1. zinc blende GaSb, Co-for-Ga substitution, within the relaxation time approximation at 300 K, 1 × 10^20 defects per cm^3, each with charge -1 and 3 unpaired electrons, no scattering by free carriers: r2SCAN + T-matrix and Boltzmann transport (remark: this method missed its lab check on dopants that give free carriers; the defect's scattering is probably a little low; leaves out scattering by the defect's spin or reorientation) phonon frequency at 50% thermal conductivity accumulation 1.1 THz, MFP below which phonons contribute 50% of the lattice thermal conductivity 520 nm
2. MgO (Fm-3m), Bi on Mg's site, charge +3, no free-carrier scattering, 1e20 defects/cm³, 300 K, relaxation-time approximation: HSE06 (partly with r2SCAN force constants) + T-matrix and Boltzmann transport (remark: the same calculation in r2SCAN missed its lab check on dopants that give free carriers; the defect's scattering is probably a little low) phonon frequency at 50% thermal conductivity accumulation 6.6 THz, MFP below which phonons contribute 50% of the lattice thermal conductivity 19 nm
3. 4H-SiC (P6_3mc), Li-for-C substitution, 4H, C k site, +1 charge state, off-center Li, resembling a vacancy–interstitial pair, free-carrier scattering neglected, defect concentration 1×10²⁰ cm⁻³, 300 K, RTA: PBEsol (partly with r2SCAN force constants) + T-matrix and Boltzmann transport (remark: the same calculation in r2SCAN missed its lab check on dopants that give free carriers; the defect's scattering is probably a little low; from a small supercell, whose images affect the defect strongly; sensitive to a small gap between the defect's levels) phonon frequency at 50% thermal conductivity accumulation 2.3 THz, MFP below which phonons contribute 50% of the lattice thermal conductivity 1800 nm
4. c-In2O3, Se-for-O substitution, charge state +4, off-site Se (interstitial–vacancy-like), free-carrier scattering neglected, defect concentration 1×10²⁰ cm⁻³, 300 K, RTA: r2SCAN + T-matrix and Boltzmann transport (remark: this method missed its lab check on dopants that give free carriers; the defect's scattering is probably a little low) phonon frequency at 50% thermal conductivity accumulation 1.2 THz, MFP below which phonons contribute 50% of the lattice thermal conductivity 130 nm
5. diamond-cubic Ge (Fd-3m), interstitial P atom, charge state -1, free-carrier scattering neglected, defect concentration 1 × 10²⁰ cm⁻³, T = 300 K, RTA: r2SCAN + T-matrix and Boltzmann transport (remark: this method missed its lab check on dopants that give free carriers; rough, as its electronic state depends on the k-points; rough, as an atom is too loosely held to be harmonic; sensitive to a small gap between the defect's levels) phonon frequency at 50% thermal conductivity accumulation 0.97 THz, MFP below which phonons contribute 50% of the lattice thermal conductivity 870 nm
6. ZnTe (F-43m), C on Zn's site, neutral, 1e20 defects/cm³, 300 K, relaxation-time approximation: PBEsol (partly with r2SCAN force constants) + T-matrix and Boltzmann transport (remark: the same calculation in r2SCAN missed its lab check; from a small supercell, whose images affect the defect strongly) phonon frequency at 50% thermal conductivity accumulation 0.88 THz, MFP below which phonons contribute 50% of the lattice thermal conductivity 310 nm
7. ZnInGaO4 (R3m), Mn-for-In substitution, ordered cell, q = +1, 3 unpaired spins, no phonon-electron scattering, n_def = 1e20 cm⁻³, 300 K, BTE-RTA: PBEsol (partly with r2SCAN force constants) + T-matrix and Boltzmann transport (remark: the same calculation in r2SCAN missed its lab check on dopants that give free carriers; the defect's scattering is probably a little low; leaves out scattering by the defect's spin or reorientation; the change in the bonds probably reaches beyond the atoms calculated; the real, disordered material conducts heat much less well) phonon frequency at 50% thermal conductivity accumulation 1.6 THz, MFP below which phonons contribute 50% of the lattice thermal conductivity 200 nm
8. zinc blende GaP, Ru-for-Ga substitution, charge state +1, free-carrier scattering neglected, defect concentration 1 × 10²⁰ cm⁻³, T = 300 K, RTA: HSE06 (partly with r2SCAN force constants) + T-matrix and Boltzmann transport (remark: the same calculation in r2SCAN missed its lab check on dopants that give free carriers; the defect's scattering is probably a little low; from a small supercell, whose images affect the defect strongly) phonon frequency at 50% thermal conductivity accumulation 1.9 THz, MFP below which phonons contribute 50% of the lattice thermal conductivity 830 nm
9. zinc blende ZnSe, zinc vacancies, charge state -2, free-carrier scattering neglected, defect concentration 1 × 10²⁰ cm⁻³, T = 300 K, RTA: r2SCAN + T-matrix and Boltzmann transport (remark: this method missed its lab check on dopants that give free carriers; the defect's scattering is probably a little low; a lower structure may have been missed; this charge state may not be the stable one) phonon frequency at 50% thermal conductivity accumulation 1.1 THz, MFP below which phonons contribute 50% of the lattice thermal conductivity 150 nm
10. cubic diamond (C), Cr on a lattice site, net charge -1, 1 unpaired e⁻, 1E20 defects/cc, temperature 300 K, relaxation-time approx., free-carrier scattering omitted: HSE06 (partly with r2SCAN force constants) + T-matrix and Boltzmann transport (remark: the same calculation in r2SCAN missed its lab check on dopants that give free carriers; leaves out scattering by the defect's spin or reorientation; rough, as its electronic state depends on the k-points) phonon frequency at 50% thermal conductivity accumulation 5.3 THz, MFP below which phonons contribute 50% of the lattice thermal conductivity 1200 nm
11. beta-Ga2O3, interstitial Zn atom, charge state +2, free-carrier scattering neglected, defect concentration 1 × 10²⁰ cm⁻³, T = 300 K, RTA: HSE06 (partly with r2SCAN force constants) + T-matrix and Boltzmann transport (remark: the same calculation in r2SCAN missed its lab check on dopants that give free carriers; the defect's scattering is probably a little low) phonon frequency at 50% thermal conductivity accumulation 1.9 THz, MFP below which phonons contribute 50% of the lattice thermal conductivity 72 nm
12. baddeleyite-type HfO2, interstitial Cu atom, charge state +1, free-carrier scattering neglected, defect concentration 1 × 10²⁰ cm⁻³, T = 300 K, RTA: r2SCAN + T-matrix and Boltzmann transport (remark: this method missed its lab check on dopants that give free carriers; the defect's scattering is probably a little low; the host's anharmonic force constants fit less well than usual) phonon frequency at 50% thermal conductivity accumulation 2.3 THz, MFP below which phonons contribute 50% of the lattice thermal conductivity 37 nm
13. alpha-Al2O3 (R-3c), Pt-for-Al substitution, charge state -3, off-center Pt, free-carrier scattering neglected, defect concentration 1×10²⁰ cm⁻³, 300 K, RTA: PBEsol (partly with r2SCAN force constants) + T-matrix and Boltzmann transport (remark: the same calculation in r2SCAN missed its lab check on dopants that give free carriers; the defect's scattering is probably a little low; may not be converged in the phonon mesh) phonon frequency at 50% thermal conductivity accumulation 5.2 THz, MFP below which phonons contribute 50% of the lattice thermal conductivity 19 nm
14. wurtzite BeO (P6_3mc), Ga-for-Be substitution, charge state -1, free-carrier scattering neglected, defect concentration 1 × 10²⁰ cm⁻³, T = 300 K, RTA: HSE06 (partly with r2SCAN force constants) + T-matrix and Boltzmann transport (remark: the same calculation in r2SCAN missed its lab check on dopants that give free carriers; the defect's scattering is probably a little low) phonon frequency at 50% thermal conductivity accumulation 9.9 THz, MFP below which phonons contribute 50% of the lattice thermal conductivity 27 nm
15. BN (F-43m), Co-for-B substitution, charge q = 0, 2S = 2, n_def = 1×10²⁰ cm⁻³, T = 300 K, BTE-RTA: PBEsol (partly with r2SCAN force constants) + T-matrix and Boltzmann transport (remark: the same calculation in r2SCAN missed its lab check; leaves out scattering by the defect's spin or reorientation; rough, as its electronic state depends on the k-points; the force constants are rough; sensitive to a small gap between the defect's levels) phonon frequency at 50% thermal conductivity accumulation 10 THz, MFP below which phonons contribute 50% of the lattice thermal conductivity 79 nm
16. zinc-blende InAs (F-43m), Au on In's site, neutral, 2 unpaired electrons, 1e20 defects/cm³, 300 K, relaxation-time approximation: HSE06 (partly with r2SCAN force constants) + T-matrix and Boltzmann transport (remark: the same calculation in r2SCAN missed its lab check; leaves out scattering by the defect's spin or reorientation; from a small supercell, whose images affect the defect strongly) phonon frequency at 50% thermal conductivity accumulation 1.1 THz, MFP below which phonons contribute 50% of the lattice thermal conductivity 92 nm